DFT results

With LDA, we obtain for Hf2Ge (I4/mcm) a density of states within about 0.2 eV of the Fermi energy of 0.419 states/eV per atom.
With MGGAC, we obtain for the (001) surface of NiAl12 (Im-3) (7.5 Å film) (remark: doubtful) a density of states within about 0.2 eV of the Fermi energy of 0.308 states/eV per atom.
Calculations on monoclinic Cs₂Rb₂TeSSe₄ (Cm) with WC (remark: doubtful: it includes the strain energy of another functional's geometry) yield an enthalpy of mixing ΔH_mix from the Cm end members Rb₄TeSSe₄ and Cs₄TeSSe₄ of 3.911 meV atom⁻¹.
Calculations on tungsten at the niobium position in hexagonal ZrNbRuC (P6̄m2) (substituted fraction x = 1/8) with PBEsol yield a substitution energy E_sub of 0.72 eV.
With r2SCAN, we obtain for orthorhombic TiAl₂(001) surface (Pmmn) (8.4 Å thick film) a calculated band gap of 0.00 eV.
Calculations on phosphorus at the oxygen position in trigonal Zr₆NO (P3̄1c) (substituted fraction x = 1/4) with SOGGA yield a density of states within about 0.4 eV of the Fermi energy of 0.718 states/eV per atom.
Calculations on monoclinic CuNiO₂(100) surface (C2/m) (4.8 Å thick film) with PBEsol yield an E_surf of 0.72 J/m².
Calculations on a two-dimensional crystal of bismoclite (bismuth oxychloride) (1 layer thick) with LDA (remark: doubtful: it includes the strain energy of another functional's geometry) yield an enthalpy of formation of -1.48 eV per atom.
With MACE-MPA-0 (machine-learned potential), we obtain for monoclinic Fe₂PdNi₆(001) surface (C2/m) (7.1 Å thick film) an E_surf of 2.62 J/m².
With PBEsol, we obtain for tetragonal Rb₂NiBr₅(100) surface (I4mm) (14.9 Å thick film) a maximum site-projected spin moment of 0.657 Bohr magnetons.
With SCAN+rVV10, we obtain for O substituting for F in LiScF4 (I41/a) (1 in 16) a calculated largest Eg near the Fermi energy of 3.522 eV and a calculated E_gap (HOMO-LUMO) of 2.468 eV.
Calculations on a neutral niobium-site vacancy in tetragonal Rb₂NbSeCl₅ (I4mm) (supercell size: 36 atoms, reference: pure elements) with HSE06 (remark: doubtful: it includes the strain energy of another functional's geometry) yield a ΔEf of 5.64 eV.
With HSE06, we obtain for a neutral gallium-site vacancy (site 3 of 3) in triclinic In₄Ga₃As₇ (P1) (periodic cell with 28 atoms) a calculated largest Eg near the Fermi energy of 0.393 eV and a calculated E_gap (HOMO-LUMO) of 0.000 eV.
With PBEsol+DMFT, we obtain for iron at the copper position (site 3 of 3) in trigonal Co₄Ag₅Cu₃ (P3m1) (16.7% Fe doping) a highest long-lived on-site d-electron moment in the paramagnetic (PM) phase of 2.376 Bohr magnetons and an instantaneous d-shell moment (maximum over sites) of 2.677 Bohr magnetons.
Calculations on Ag4CuAuN2Te8 (P-4) with r2SCAN+SOC yield a density of states within about 0.4 eV of the Fermi energy of 0.444 states/eV per atom.
With vdW-DF3-opt2, we obtain for tetragonal BaAg₂GaSn(100) surface (P4/nmm) (7.1 Å thick film) (remark: doubtful) a density of states within about 0.2 eV of the Fermi energy of 0.501 states/eV per atom.
Calculations on monoclinic Ba₆O₅F(010) surface (C2/m) (17.4 Å thick film) with vdW-DF3-opt2 (remark: doubtful: it includes the strain energy of another functional's geometry) yield an E_surf of 1.00 J/m².
With LDA, we obtain for a sheet of Zr4S7Se (Cm) (1 layer) a calculated band gap of 0.90 eV.
Calculations on the (010) surface of Rb2Li2PbO4 (C2/m) (6.9 Å film) with HISS yield a calculated smallest direct gap of 2.714 eV.
In the lab, CdS (P63mc) shows an electron affinity of 4.5 eV (n-type). With TASK, we obtain for a (010)-oriented surface of orthorhombic cadmium sulfide (CdS) (Pmmn) (19.1 Å thick film) a CBM depth below vacuum of 3.35 eV.
With rMS-RPBEl, we obtain for a neutral nickel-site vacancy in tetragonal NiCo₂Te₄ (I4₁/amd) (supercell size: 28 atoms, reference: pure elements) (remark: doubtful: it includes the strain energy of another functional's geometry) a ΔEf of 0.38 eV.
With SevenNet-0 (machine-learned potential), we obtain for tetragonal HfZrNb₄Al₈ (P4/mmm) a Hill-averaged shear modulus GH of 24.47 GPa, a VRH-averaged elastic modulus E of 68.87 GPa, a highest phonon frequency at q = 0 for the cell used in the calculation of 405.0 cm^-1, an enthalpy of mixing ΔH_mix from the I4/mmm end members ZrNb₂Al₄ and HfNb₂Al₄ of 0.214 meV atom⁻¹, a VRH Poisson's ratio of 0.407 and a polycrystalline longitudinal sound velocity of 5.239 km/s.
Calculations on tetragonal Ta₅RhPt₄(110) surface (P4/mmm) (7.9 Å thick film) with HSE06 yield a density of states within about 0.2 eV of the Fermi energy of 0.835 states/eV per atom.
With GLLB-SC, we obtain for monoclinic CdGePAs (Cc) a calculated smallest direct gap of 0.686 eV.